Ti7P4 (space group No. 12) by r²SCAN (remark: the magnetic order is undecided) => total magnetic moment per atom 0.04 μ_B/atom